Calculated properties

r²SCAN gives SrWO4 in Cmcm a magnetic moment of 0.00 μB per atom.